First-principles data

Within r2SCAN+rVV10, Hf0.5Zr0.5O2 (polar orthorhombic, No. 29) doped with Sc on 3.12% of cation sites and F on 1.56% of anion sites (fully relaxed, single Zr16Hf15ScO63F SQS) is found to have a Q_Bader(Sc), mean of 2.14 e, a Q_Bader(Hf), mean of 2.73 e, a Q_Bader(Zr), mean of 2.69 e, a Q_Bader(O), mean of -1.36 e and a Q_Bader(F), mean of -0.82 e.